We ran DFT-PBEsol on TiMo6 (100) in C2/m, #12 (film 8.9 angstroms in thickness) and found that its average nearest-neighbour interatomic distance is 2.551 Å, its height difference between the highest and lowest nuclei in the film is 7.234 Å and its min. internuclear distance is 2.475 Å. When a (11-20)-cut slab of Ti (thickness of about 9 Å, with substitution of the outermost Ti by Nb) is calculated with DFT-PBE, the average nearest-neighbour interatomic distance is 2.771 Å, the vertical distance between the top and bottom atoms is 6.952 Å and the nearest-neighbor distance between a substituted site and the rest of the film is 2.753 Å. When the (100) surface of MnP-type ZrTe in Pnma (11.1 Å film) is calculated with DFT-PBE, the average nearest-neighbour interatomic distance is 2.910 Å, the height difference between the highest and lowest nuclei in the film is 10.62 Å and the min. internuclear distance is 2.854 Å. We ran DFT-PBE on LiIn2 (0001) in P-3m1, #164 (film 14.4 angstroms in thickness) and found that its average nearest-neighbour interatomic distance is 3.046 Å, its height difference between the highest and lowest nuclei in the film is 12.20 Å and its min. internuclear distance is 3.007 Å. We ran DFT-PBE on the (100) surface of monoclinic AlGaO3 in C2/m (10.4 Å film) and found that its average nearest-neighbour interatomic distance is 1.848 Å, its height difference between the highest and lowest nuclei in the film is 9.462 Å and its min. internuclear distance is 1.777 Å. We ran DFT-PBEsol on MnSiSb2 (11-20) in P3m1, #156 (film 8.1 angstroms in thickness) and found that its average nearest-neighbour interatomic distance is 2.539 Å, its height difference between the highest and lowest nuclei in the film is 6.231 Å and its min. internuclear distance is 2.403 Å. We ran DFT-PBEsol on h-TiAl2 (010) (film 6.0 angstroms in thickness) and found that its average nearest-neighbour interatomic distance is 2.719 Å, its height difference between the highest and lowest nuclei in the film is 4.198 Å and its min. internuclear distance is 2.674 Å. When Co3B (010) in Pnma, #62 (film 9.8 angstroms in thickness) is calculated with DFT-PBEsol, the average nearest-neighbour interatomic distance is 1.991 Å, the height difference between the highest and lowest nuclei in the film is 8.832 Å and the min. internuclear distance is 1.955 Å. We ran DFT-PBEsol on RhPt (11-20) in R-3m, #166 (film 8.2 angstroms in thickness) and found that its average nearest-neighbour interatomic distance is 2.619 Å, its height difference between the highest and lowest nuclei in the film is 6.676 Å and its min. internuclear distance is 2.570 Å. We ran DFT-PBEsol on the (11-20) surface of NiCuAl in P3m1 (4.0 Å film) and found that its average nearest-neighbour interatomic distance is 2.405 Å, its height difference between the highest and lowest nuclei in the film is 2.930 Å and its min. internuclear distance is 2.334 Å. When Co2B (101) in I4/mcm, #140 (film 6.4 angstroms in thickness) is calculated with DFT-PBEsol, the average nearest-neighbour interatomic distance is 2.032 Å, the height difference between the highest and lowest nuclei in the film is 5.150 Å and the min. internuclear distance is 1.988 Å. We ran DFT-PBE on ordered CoGe0.5Si0.5 (001) in P21, #4 (film 9.1 angstroms in thickness) and found that its average nearest-neighbour interatomic distance is 2.295 Å, its height difference between the highest and lowest nuclei in the film is 8.399 Å and its min. internuclear distance is 2.219 Å. We ran DFT-PBE on the (010) surface of Ga4PAs3 in Cm (8.0 Å film) and found that its average nearest-neighbour interatomic distance is 2.418 Å, its height difference between the highest and lowest nuclei in the film is 6.651 Å and its min. internuclear distance is 2.355 Å. We ran DFT-PBE on the (001) surface of Ni3Bi4 in C2/m (16.6 Å film) and found that its average nearest-neighbour interatomic distance is 2.678 Å, its height difference between the highest and lowest nuclei in the film is 14.62 Å and its min. internuclear distance is 2.541 Å. When hcp Rh (0001) (film 6.6 angstroms in thickness) is calculated with DFT-PBE, the average nearest-neighbour interatomic distance is 2.675 Å, the height difference between the highest and lowest nuclei in the film is 4.327 Å and the min. internuclear distance is 2.675 Å. We ran DFT-PBEsol on the (100) surface of In2Al3P5 in Imm2 (6.0 Å film) and found that its average nearest-neighbour interatomic distance is 2.385 Å, its height difference between the highest and lowest nuclei in the film is 4.517 Å and its min. internuclear distance is 2.322 Å. We ran DFT-PBE on LaAgO2 (11-20) in P63/mmc, #194 (film 5.8 angstroms in thickness) and found that its average nearest-neighbour interatomic distance is 2.106 Å, its height difference between the highest and lowest nuclei in the film is 3.625 Å and its min. internuclear distance is 2.037 Å. When an ultrathin sheet of BP in P-6m2, #187 (number of layers: 1) is calculated with rev-vdW-DF2, the average nearest-neighbour interatomic distance is 1.854 Å, the vertical distance between the top and bottom atoms is 0.000 Å and the lattice parameter a is 3.211 Å. When Ti2N2O (010) in Cmc21, #36 (film 6.0 angstroms in thickness) is calculated with DFT-PBEsol, the average nearest-neighbour interatomic distance is 1.795 Å, the height difference between the highest and lowest nuclei in the film is 5.804 Å and the min. internuclear distance is 1.750 Å. When CaGe (001) in Cmcm, #63 (film 7.9 angstroms in thickness) is calculated with DFT (LDA), the average nearest-neighbour interatomic distance is 2.778 Å, the height difference between the highest and lowest nuclei in the film is 6.229 Å and the min. internuclear distance is 2.472 Å. We ran DFT-PBE on TiSi (010) in Cmmm, #65 (film 8.4 angstroms in thickness) and found that its average nearest-neighbour interatomic distance is 2.643 Å, its height difference between the highest and lowest nuclei in the film is 6.309 Å and its min. internuclear distance is 2.642 Å. We ran DFT-PBE on the (010) surface of Cd3ZnS2Se2 in Cm (10.4 Å film) and found that its average nearest-neighbour interatomic distance is 2.465 Å, its height difference between the highest and lowest nuclei in the film is 8.930 Å and its min. internuclear distance is 2.310 Å. We ran DFT-PBE on ordered Hf0.5Ti0.5C (11-20) in R-3m, #166 (film 8.0 angstroms in thickness) and found that its average nearest-neighbour interatomic distance is 2.155 Å, its height difference between the highest and lowest nuclei in the film is 6.316 Å and its min. internuclear distance is 2.052 Å. When the (001) surface of YbSi in Cmcm (9.6 Å film) is calculated with DFT-r2SCAN, the average nearest-neighbour interatomic distance is 2.721 Å, the height difference between the highest and lowest nuclei in the film is 8.192 Å and the min. internuclear distance is 2.358 Å.